[r²SCAN shifted to the HSE06 gap] B₈O (space group Cm): refractive index at 589 nm (at 3° from c) = 2.57, refractive index at 589 nm (nearly perpendicular to the bc plane) = 2.58, refractive index at 589 nm (along b) = 2.58
[r²SCAN+rVV10 shifted to the HSE06 gap] Rb4PoO (space group Cmcm): refractive index at 589 nm (along a) = 2.06, refractive index at 589 nm (along b) = 2.16, refractive index at 589 nm (along c) = 2.15
[r²SCAN+U shifted to the HSE06 gap] TiTaV₂O₆ (space group P1): refractive index at 589 nm (at 55° from a) = 2.78, refractive index at 589 nm (at 33° from b) = 2.96, refractive index at 589 nm (at 39° from c) = 2.97
[r²SCAN shifted to the HSE06 gap] Sr₂YGaS₅ (space group Cmc2₁): refractive index at 589 nm (along a) = 2.39, refractive index at 589 nm (along b) = 2.33, refractive index at 589 nm (along c) = 2.37